Simulation summary

Crystal, Symmetry, Case, Method, Remark, Result
Cu8Cr (001), I4/mmm, 5.4 Å film, HSEsol, -, spin polarisation near the Fermi level 11.61 %; largest spin moment on one atom 4.087 μB
Ta4CoP, I422, "C substituting for P, 1 in 4", PBEsol+DMFT, -, largest lasting moment of a d shell in the paramagnet 0.137 μB; largest instantaneous moment of a d shell 1.462 μB
CdMgTe2 (110), Pmc2_1, 11.9 Å film, GGA-PBEsol, -, electron affinity 3.78 eV
Ag5F4Br, I4/m, -, PET-MAD-S 1.6 (machine-learned potential), without LO-TO splitting, top optical phonon 281 cm-1
Nb3Sc2C4, C2/m, -, MS1, doubtful: it includes the strain energy of another functional's geometry, energy of formation -0.65 eV/atom
Nb2Li2Se3S (11-20), P3m1, 8.6 Å film, HSE, -, calculated band gap 0.43 eV
rock-salt ThN, Fm-3m, "(001) surface, 15.4 Å film", GGA-PBEsol, -, surface energy 1.33 J/m2
LiTl2TiCl6, R-3, "neutral Ti vacancy, 40-atom cell", GGA-PBEsol, -, density of states within about 0.4 eV of the Fermi level 0.007 states/eV per atom; net spin moment of the cell 0.000 μB; largest spin moment on one atom 0.000 μB
GaIn6PAs6, Cm, "Sn incorporated on the As sublattice (site 2 of 6), 1 in 18", HSE, -, calculated gap between filled and empty levels 0.000 eV
Zn5PdPt4 (110), P4/mmm, 4.0 Å film, r²SCAN, -, surface energy 1.72 J/m2
Y3O, R-3c, "Cl incorporated on the O sublattice, 1 in 8", GGA-PBEsol, doubtful: two programs disagree under PBEsol, substitution energy 3.06 eV
Sn3ZnPt4Ca2, P-4m2, "neutral interstitial Zn, 30-atom cell", AM05, -, density of states within about 0.4 eV of the Fermi level 0.455 states/eV per atom